{"compound": "gas-phase abstraction Al(N(CH3)2)3 + Cl → Al(CH3NCH2)(N(CH3)2)2 + HCl", "method": "collision theory for hard spheres 5 Å across", "remark": "not checked against measurements; no saddle was found, and the real rate may be far lower; the pair may be trapped as a complex", "upper-bound log₁₀[k_∞(100 °C)/(cm³ molec⁻¹ s⁻¹)]": -9.4, "upper-bound log₁₀[k_∞(200 °C)/(cm³ molec⁻¹ s⁻¹)]": -9.3, "upper-bound log₁₀[k_∞(300 °C)/(cm³ molec⁻¹ s⁻¹)]": -9.3, "upper-bound log₁₀[k_∞(400 °C)/(cm³ molec⁻¹ s⁻¹)]": -9.3}
{"compound": "gas-phase protolysis Co(tmeda)Cl2 + (CH3)3CNH2 → Co((CH3)3CNH)(tmeda)Cl + HCl", "system": "tmeda: tetramethylethylenediamine", "method": "collision-limit rate theory on PBE0-D3(BJ)//ωB97X-D3(BJ)", "remark": "the same calculation in ωB97M-V missed its lab check on rates; no saddle was found, and the real rate may be far lower", "upper-bound log₁₀[k_∞(100 °C)/(cm³ molec⁻¹ s⁻¹)]": -29.4, "upper-bound log₁₀[k_∞(200 °C)/(cm³ molec⁻¹ s⁻¹)]": -25.5, "upper-bound log₁₀[k_∞(300 °C)/(cm³ molec⁻¹ s⁻¹)]": -23.0, "upper-bound log₁₀[k_∞(400 °C)/(cm³ molec⁻¹ s⁻¹)]": -21.2}
{"compound": "Nb(NH2)3Cl2 + NH3 → Nb(NH2)4Cl + HCl (gas-phase protonolysis)", "method": "collision-limit rate theory on PBE0-D3(BJ)//ωB97X-D3(BJ)", "remark": "the same calculation in ωB97M-V missed its lab check on rates; no saddle was found, and the real rate may be far lower; a second search found a slower path, over a saddle", "upper-bound log₁₀[k_∞(100 °C)/(cm³ molec⁻¹ s⁻¹)]": -19.4, "upper-bound log₁₀[k_∞(200 °C)/(cm³ molec⁻¹ s⁻¹)]": -17.4, "upper-bound log₁₀[k_∞(300 °C)/(cm³ molec⁻¹ s⁻¹)]": -16.0, "upper-bound log₁₀[k_∞(400 °C)/(cm³ molec⁻¹ s⁻¹)]": -15.0}
{"compound": "TaH3Cl2 + H2 → TaH4Cl + HCl (gas-phase protonolysis)", "method": "collision-limit rate theory on CCSD(T)//ωB97X-D3(BJ)", "remark": "the same calculation in ωB97M-V missed its lab check on rates; no saddle was found, and the real rate may be far lower", "upper-bound log₁₀[k_∞(100 °C)/(cm³ molec⁻¹ s⁻¹)]": -36.4, "upper-bound log₁₀[k_∞(200 °C)/(cm³ molec⁻¹ s⁻¹)]": -30.3, "upper-bound log₁₀[k_∞(300 °C)/(cm³ molec⁻¹ s⁻¹)]": -26.4, "upper-bound log₁₀[k_∞(400 °C)/(cm³ molec⁻¹ s⁻¹)]": -23.6}
{"compound": "the gas-phase protolysis Ru(acac)2(CO)2 + CH3CH(CH3)OH → Ru(CH3CH(CH3)O)(acac)(CO)2 + Hacac", "system": "Hacac: acetylacetone (enol), acac: acetylacetonate", "method": "collision-limit rate theory on PW6B95-D3(BJ)//ωB97X-D3(BJ)", "remark": "the same calculation in ωB97M-V missed its lab check on rates; no saddle was found, and the real rate may be far lower", "upper-bound log₁₀[k_∞(100 °C)/(cm³ molec⁻¹ s⁻¹)]": -27.2, "upper-bound log₁₀[k_∞(200 °C)/(cm³ molec⁻¹ s⁻¹)]": -23.2, "upper-bound log₁₀[k_∞(300 °C)/(cm³ molec⁻¹ s⁻¹)]": -20.7, "upper-bound log₁₀[k_∞(400 °C)/(cm³ molec⁻¹ s⁻¹)]": -18.8}
{"compound": "gas-phase ligand-exchange reaction TiHF3 + BH3 → TiH2F2 + BH2F", "method": "collision-limit rate theory on r²SCAN-D4//ωB97X-D3(BJ)", "remark": "not checked against measurements; no saddle was found, and the real rate may be far lower; the pair may be trapped as a complex", "upper-bound log₁₀[k_∞(100 °C)/(cm³ molec⁻¹ s⁻¹)]": -19.4, "upper-bound log₁₀[k_∞(200 °C)/(cm³ molec⁻¹ s⁻¹)]": -17.0, "upper-bound log₁₀[k_∞(300 °C)/(cm³ molec⁻¹ s⁻¹)]": -15.5, "upper-bound log₁₀[k_∞(400 °C)/(cm³ molec⁻¹ s⁻¹)]": -14.4}
{"compound": "the gas-phase protolysis Mo(NH2)3Cl2 + NH3 → Mo(NH2)4Cl + HCl", "method": "collision-limit rate theory on PW6B95-D3(BJ)//ωB97X-D3(BJ)", "remark": "the same calculation in ωB97M-V missed its lab check on rates; no saddle was found, and the real rate may be far lower; a second search found a slower path, over a saddle", "upper-bound log₁₀[k_∞(100 °C)/(cm³ molec⁻¹ s⁻¹)]": -19.9, "upper-bound log₁₀[k_∞(200 °C)/(cm³ molec⁻¹ s⁻¹)]": -17.4, "upper-bound log₁₀[k_∞(300 °C)/(cm³ molec⁻¹ s⁻¹)]": -15.8, "upper-bound log₁₀[k_∞(400 °C)/(cm³ molec⁻¹ s⁻¹)]": -14.6}